DFT results

## indium oxychloride (InOCl) in #59
r²SCAN+rVV10 results
maximum eigenvalue of the hole effective-mass tensor: 15.4 m_e
VB1–VB2 splitting at the VBM: 0.00 eV
minimum energy separation to the next conduction band for states near the CBM: 2.57 eV
minimum splitting between the top two valence bands near the VBM: 0.00 eV